{"compound": "Ga6Al2TeSe7", "space_group": "P3m1", "method": "optB88-vdW", "calculated lowest direct bandgap [eV]": 0.566}